Calculations on CaBi₂SnO₆ (space group No. 146) with SevenNet-l3i5 (machine-learned potential) yield a B_0 of 79 GPa.

Calculations on ordered Sr₂CaSn₀.₅Ge₀.₅Te₄ (space group No. 12) with DFT (r2SCAN) (remark: doubtful) yield an electron band mass of 0.27 m_0.

Calculations on Sr₂SiH₈ (space group No. 12) with MACE-MPA-0 (machine-learned potential) yield a wavenumber of the lowest-lying optical phonon at the Brillouin zone centre (negative if imaginary) of 95.67 1/cm.

Calculations on Ga₆P₂BiSb₃ (space group No. 156) with DFT (r2SCAN) yield a density of 5.532 g/cc, an average distance from each atom to its closest neighbor of 2.528 Å, a cell parameter a of 4.193 Å, a c of 20.79 Å and a mean Bi-site bond distance (CN = 4) of 2.672 Å.

Calculations on Ca2Y3LuO8 (space group Cm) with DFT (r2SCAN) yield a cell parameter a of 10.94 Å, a b lattice parameter of 3.286 Å, a c of 10.86 Å, a density of 5.525 g/cc, an average distance from each atom to its closest neighbor of 2.240 Å and a β (conventional cell) of 90.20 °.

With DFT (r2SCAN), we obtain for ordered Mg₀.₅Cd₀.₅S₀.₅Te₀.₅ (space group No. 160) an elastic Debye temperature θ_D of 210.9 K.

With DFT (LDA), we obtain for FeCoRuGe (space group P3m1) (P3m1 order with 67% unlike pairs) (remark: doubtful: it includes the strain energy of another functional's geometry) an E_form of -0.1 eV/atom.

Calculations on Ti₃WCu₃ (space group No. 160) with DFT (r2SCAN) yield an electronic density of states near the Fermi level (within about 0.2 eV) of 0.856 states/eV per atom.